Calculations on the boron-chlorine pair (BSi–ClC) in 4H-SiC (space group P6₃mc) (polytype 4H, defect charge -1, local symmetry C1) with RPBE at r2SCAN's lattice yield an interatomic distance d_B–C from the defect B, averaged over 3 adjacent C atoms of 1.644 angstrom.